r2SCAN meta-GGA run on Ga2InBAs4 (No. 8) finished: cell length a = 13.09 Å, unit-cell edge length b = 3.919 Å, cell length c = 6.842 Å, ρ = 5.417 g cm⁻³, mean nearest-neighbour distance = 2.295 Å, β (conventional cell) = 99.47 degrees
DFT (PBEsol) run on Au4CaSb (No. 216) finished: compression modulus = 112 GPa
SevenNet-l3i5+D3(BJ) (machine-learned potential) run on In4NAs2Sb (No. 82) finished: atomic volume = 25.6 A^3/atom
MS1 run on Sc3Pt2Ga (P4/mmm) finished: electronic density of states near the Fermi level (within about 0.2 eV) = 0.470 states/eV per atom
DFT (PBEsol) run on LaCsTeSe (No. 160) finished: shear modulus (VRH average) = 15.40 GPa, Young's modulus (Voigt–Reuss–Hill average) = 39.43 GPa, second-order elastic constant C11 = 49.80 GPa, second-order elastic constant C12 = 20.39 GPa, second-order elastic constant C13 = 18.82 GPa
vdW-DF3-opt2 run on Mg2Al2Se3Te2 (P-3m1) (remark: without LO-TO splitting) finished: highest phonon wavenumber at q = 0 (without LO–TO splitting) = 452 cm^-1
TPSSh run on TaTl2CsO4 (No. 8) finished: calculated smallest direct gap = 4.129 eV
PBE0 run on tolovkite (IrSbS) (P213) finished: calculated smallest direct gap = 3.167 eV
PET-OMat-S (machine-learned potential) run on Co3Fe2Mn (No. 123) (remark: without LO-TO splitting) finished: highest phonon wavenumber at q = 0 (without LO–TO splitting) = 283 cm^-1
r²SCAN+D3(BJ)-ATM run on Zn3BeS4 (No. 215) finished: formation energy per atom = -1.08 eV atom⁻¹
HSE06 hybrid DFT run on wolframite-type WNiO4 (remark: not the ground state) finished: distance from tungsten to the closest atom in its first coordination shell = 1.789 Å, largest W–ligand distance in the first coordination shell = 2.115 Å
LAK run on Cu3AsSe4 (No. 215), at 0.5 GPa finished: electronic density of states near the Fermi level (within about 0.2 eV) = 0.369 states/eV per atom
MACE-MPA-0 (machine-learned potential) run on GaInSe2 (No. 15) finished: lowest ω_opt(Γ) (< 0 if imaginary) = 33.08 cm^-1
DFT (PBEsol) run on PdFrO2 (No. 63) finished: atomic volume = 24.6 A^3/atom
PBEsol+SOC run on AuTa (No. 123) finished: atomic volume = 16.9 A^3/atom
DFT (PBEsol) run on Nb2NiSi2 (Immm) finished: atomic volume = 14.0 A^3/atom
PET-OMat-S (machine-learned potential) run on Al4PAs2Sb (P-42m), +1.2% uniaxial strain along [110] finished: atomic volume = 24.5 A^3/atom
r2SCAN meta-GGA run on Pd3W2Nb (No. 123) finished: room-temperature resistivity = 16.7 μΩ·cm
DFT (PBEsol) run on PtCo2Ni (No. 123) finished: magnetic moment per atom = 1.17 μ_B/atom
MN12-SX run on Cd2BeSe3 (No. 156) finished: calculated bandgap = 1.84 eV
r2SCAN meta-GGA run on GaLiSeS (No. 24), biaxial ε∥ = -1.5%, (001) plane (remark: without LO-TO splitting) finished: highest phonon wavenumber at q = 0 (without LO–TO splitting) = 378 cm^-1
r2SCAN meta-GGA run on Rh3Nb2Mg (No. 123) finished: ρ = 9.295 g cm⁻³, mean nearest-neighbour distance = 2.721 Å, cell length a = 2.951 Å, cell length c = 10.64 Å, avg. NN distance at the Nb site (8 neighbors) = 2.752 Å
r2SCAN meta-GGA run on AgLaK2I6 (No. 164) finished: harmonic average of the effective mass of holes over crystal directions = 1.303 m_0
PET-OMat-S (machine-learned potential) run on Mn3V6Ti2Hf (No. 71), -3.6% biaxial strain parallel to (001), zero out-of-plane strain finished: strain-induced change in total energy = 48.10 meV per atom, mean in-plane stress σ∥ (positive = tensile) = -16.82 GPa